Computed values

- pre-reaction complex of the gas-phase oxidative addition CuCl + SiH2Cl2 → CuH(SiHCl2)Cl, singlet: PW6B95-D3(BJ)//ωB97X-D3(BJ) (remark: not checked against measurements) ΔH(298 K) relative to separated reactants -83.3 kJ/mol
- intermediate in the gas-phase exchange of ligands between In(CH3)3 and AlH3 to give InH(CH3)2 and AlH2(CH3), singlet, with both the old and the new bonds: PBE0-D3(BJ)//ωB97X-D3(BJ) (remark: not checked against measurements) ΔH(298 K) relative to separated reactants -114.8 kJ/mol